According to MACE-MPA-0 (machine-learned potential), a Sb atom occupying a Se lattice site (SbSe) (site 1 of 6) in a sheet of WMo$_{4}$S$_{4}$Se$_{6}$ (1 in 12) has a substitutional energy of 1.49 eV.

According to rev-vdW-DF2, a Si atom occupying a Ge lattice site (SiGe) (site 1 of 3) in orthorhombic lanthanum palladium silver germanide (La$_{2}$Pd$_{3}$AgGe$_{4}$) [C222, no. 21] (1 in 12) (remark: doubtful: it includes the strain energy of another functional's geometry) has a substitutional energy of -0.11 eV.

At the r²SCAN level, a Mg atom occupying a Zn lattice site (MgZn) in tetragonal intermetallic HfPd$_{9}$Zn$_{2}$ [P4/mmm, no. 123] (1 in 4) shows a substitutional energy of -0.55 eV.

At the r²SCAN level, Au substituting for Zn in TaNi6Zn [P-6m2] (1 in 6) shows a substitutional energy of 1.05 eV.

At the r2SCAN+rVV10 level, a Se atom occupying a Ta lattice site (SeTa) in 1T-tantalum(IV) sulfide (1 in 9) shows a substitutional energy of 4.48 eV.

At the BEEF-vdW level, a Pd atom occupying an Ag lattice site (PdAg) (next to 5 Ag, 4 Au and 3 In) in monoclinic intermetallic Au$_{2}$Ag$_{3}$In$_{2}$ [C2/m, no. 12] (1 in 12) (remark: doubtful: it includes the strain energy of another functional's geometry) shows a substitutional energy of -0.47 eV.

According to r²SCAN, an As atom occupying a Bi lattice site (AsBi) in skippenite (Bi$_{2}$Se$_{2}$Te) (1 in 14) (remark: doubtful: it includes the strain energy of another functional's geometry) has a substitutional energy of 0.88 eV.

According to r²SCAN, an Au atom occupying an Ag lattice site (AuAg) (next to 8 Ag and 4 Sn) in triclinic intermetallic Ag$_{5}$Sn$_{2}$ [P-1, no. 2] (1 in 20) has a substitutional energy of -0.19 eV.

At the PET-OMat-S (machine-learned potential) level, a S atom occupying a N lattice site (SN) (4-fold site) in monoclinic Ba$_{5}$TaN$_{4}$F$_{2}$ [Cm, no. 8] (1 in 12) shows a substitutional energy of -0.58 eV.

According to LDA, a Bi atom occupying a Ca lattice site (BiCa) in fluorite calcium difluoride (1 in 8) (remark: doubtful: it includes the strain energy of another functional's geometry) has a substitutional energy of 8.24 eV.

At the rVV10 level, a P atom occupying a S lattice site (PS) in trigonal In$_{6}$Se$_{5}$S [P3m1, no. 156] (1 in 4) (remark: doubtful) shows a substitutional energy of 1.72 eV.

At the SevenNet-l3i5 (machine-learned potential) level, Pt substituting for Fe (site 1 of 3) in Fe7Co [I4/mmm] (1 in 28) shows a substitutional energy of -0.38 eV.